Computed values

HSEsol gives the (110) surface of BaCa3Se4 [P4/mmm] (9.2 Å film) an electron affinity of 2.0 eV.
LDA predicts that the (110) surface of RbAuSeS2 [C2/c] (10.9 Å film) has an electron affinity of 3.7 eV.
optB88-vdW predicts that a sheet of rhombohedral SrCdAsI [R$\bar{3}$m] (2L) has an electron affinity of 5.0 eV.
PBEsol predicts that the (110) surface of MgY2Te4 [C2/m] (12.2 Å film) has an electron affinity of 4.0 eV.
r2SCAN predicts that the (001) surface plane of orthorhombic PbO$_{2}$ [Pnma] (t$_{film}$ = 14.1 Å) (remark: doubtful: the cells may differ in a second way, such as a distortion that only some of them made, so their differences needn't come from the stated change) has an electron affinity of 7.9 eV.
HISS predicts that the (100) surface plane of monoclinic B$_{5}$P$_{2}$AsSb$_{2}$ [C2] (t$_{film}$ = 7.7 Å) has an electron affinity of 4.4 eV.
PBEsol+D3(BJ) gives the (100) surface of Rb2AsOF5 [I4mm] (11.8 Å film) an electron affinity of 2.4 eV.
PBEsol gives the (010) surface plane of monoclinic GaAl$_{3}$N$_{2}$P$_{2}$ [Cm] (t$_{film}$ = 6.9 Å) an electron affinity of 3.8 eV.
HSE06 predicts that the (110) surface plane of full-Heusler Ba$_{2}$AuSb (t$_{film}$ = 8.6 Å) has an electron affinity of 2.5 eV.
PBEsol gives a sheet of Sb2Se3 an electron affinity of 4.0 eV.
r2SCAN+rVV10 predicts that a sheet of CoSb$_{2}$O$_{3}$Br$_{2}$ (remark: not the ground state) has an electron affinity of 3.9 eV.
HISS predicts that a (110) film of Ga$_{2}$PAs (around 10 Å in thickness) has an electron affinity of 4.0 eV.
vdW-DF2 gives the (110) surface plane of tetragonal Sr$_{3}$PbTe$_{4}$ [P4/mmm] (t$_{film}$ = 9.8 Å) an electron affinity of 3.5 eV.
WC gives the (11-20) surface of Zn2STe [R3m] (6.1 Å film) an electron affinity of 3.7 eV.
WC predicts that the (100) surface of InGaTe3 [C2] (6.4 Å film) has an electron affinity of 4.6 eV.
HSE06 gives the (11$\bar{2}$0) surface plane of rhombohedral CdS [R3m] (t$_{film}$ = 8.2 Å) an electron affinity of 3.9 eV. In experiments on CdS (P63mc), the electron affinity is 4.5 eV.
r2SCAN+rVV10+SOC gives a sheet of rhombohedral Li$_{2}$TeI$_{6}$ [R$\bar{3}$] (2L) an electron affinity of 4.6 eV.
r2SCAN gives a (001) film of CdHgTe$_{2}$ (about 12 Å thick, orientation given in the ordered crystal's axes, with sulfur in place of the outermost tellurium) an electron affinity of 4.4 eV.
PBEsol gives the (100) surface plane of tetragonal Cd$_{2}$SnGeAs$_{4}$ [I$\bar{4}$] (t$_{film}$ = 9.0 Å) an electron affinity of 4.3 eV.
r2SCAN gives the (110) surface plane of cubic TaCoCuAl [F$\bar{4}$3m] (t$_{film}$ = 4.2 Å) an electron affinity of 4.6 eV.
MVS predicts that the (11$\bar{2}$0) surface plane of trigonal Ca$_{2}$Au$_{2}$AsSb [P3m1] (t$_{film}$ = 6.8 Å) has an electron affinity of 3.0 eV.
HSE06 predicts that a sheet of monoclinic MnPtSe$_{4}$ [C2/m] (layer count 1) (remark: not the ground state) has an electron affinity of 5.2 eV.
AM05 predicts that the (010) surface plane of orthorhombic GaAl$_{4}$PAs$_{4}$ [Imm2] (t$_{film}$ = 10.0 Å) has an electron affinity of 4.3 eV.
r2SCAN gives the (100) surface plane of orthorhombic Al$_{5}$P$_{3}$Sb$_{2}$ [Imm2] (t$_{film}$ = 8.1 Å) an electron affinity of 4.1 eV.
HSE06 gives the (100) surface plane of tetragonal KAg$_{2}$SbSe$_{4}$ [I$\bar{4}$2m] (t$_{film}$ = 14.0 Å) an electron affinity of 4.0 eV.
TM predicts that the (100) surface plane of monoclinic Cd$_{5}$S$_{2}$Se$_{3}$ [C2] (t$_{film}$ = 18.9 Å) has an electron affinity of 5.0 eV.
vdW-DF3-opt1 predicts that the (100) surface plane of monoclinic Na$_{2}$ZnPH [P2$_{1}$/m] (t$_{film}$ = 12.0 Å) has an electron affinity of 1.6 eV.
HSE06 gives the (100) surface plane of tetragonal Hg$_{5}$S$_{2}$Te$_{3}$ [I$\bar{4}$m2] (t$_{film}$ = 6.7 Å) (remark: doubtful: the cell's symmetry or starting geometry may have kept it from a lower structure) an electron affinity of 4.4 eV.
optB88-vdW gives a (1 0 0) slab of thallium mercury tin telluride Tl2HgSnTe4 [I-42m, no. 121] (t_film = 16.8 Å) an electron affinity of 4.7 eV.
r2SCAN+rVV10 gives the (110) surface plane of monoclinic ScNbO$_{4}$ [C2/m] (t$_{film}$ = 7.4 Å) an electron affinity of 3.2 eV.
r2SCAN gives the (010) surface plane of monoclinic LaNbO$_{4}$ [P2/c] (t$_{film}$ = 5.7 Å) an electron affinity of 2.4 eV.
EV93 gives the (010) surface plane of monoclinic AgCdInS$_{3}$ [Cm] (t$_{film}$ = 6.1 Å) an electron affinity of 3.8 eV.